Q: What does PBE linear response, mean field give for MnCoB (P-62m) (transition: Curie)?
A: The linear-response mean-field estimate of the Curie point is 1504 K.